Calculated properties

Crystal; Space group; System; Theory; Surface energy [J/m²]
Ag3Cd2; Fdd2; (111)-oriented surface; r2SCAN; 0.92